Simulation summary

With r2SCAN ΔSCF, we obtain for an In atom (neighbours O at 2.12, 2.15, 2.19 and 2.21 Å; H at 1.80 Å; nearest metal Ga at 3.31 Å; 1.8 Å from the defect) at an O vacancy holding one H (charge +1; as H on metal; the missing O was bonded to 1 In and 2 Ga; nearest metals In at 2.0 Å, Ga at 2.7 Å, Ga at 2.9 Å, Zn at 3.2 Å and Zn at 3.3 Å) in low-density a-InGaZnO₄ (ρ = 4.75 g/cm³) (remark: not checked against measurements; a learned potential made the glass; includes a lasting rearrangement of the glass; without the cell's charged background, about 0.2 eV higher per unit of positive charge) a core-level In 3d binding-energy shift (relative to its element's mean in the defect-free film) of 0.09 eV.